Simulation summary

RbAu3Si (R3m, No. 160) | PET-OMat-S (machine-learned potential) | bulk modulus K 59 GPa
ordered In0.25Ga0.75Te0.5Se0.5 (R3m, No. 160) | rVV10 | bulk modulus K 28 GPa
Au2AgCu (Cmmm, No. 65) | PET-OMAD-S (machine-learned potential) | bulk modulus K 144 GPa
LiYPdGe (F-43m) | PBEsol | bulk modulus K 97 GPa